DFT results

formula, case, functional, remark, alloy formation energy referenced to the corresponding BN and AlN sheets [meV per atom]
AlBN2, isolated sheet, PBE+D3, doubtful: the cell and its end members may not have kept one structure, 287.3
Al3BN4, isolated sheet, MS2, doubtful: it includes the strain energy of another functional's geometry, 204.0
AlB2N3, isolated sheet, r²SCAN, doubtful: the cell and its end members may not have kept one structure, 130.2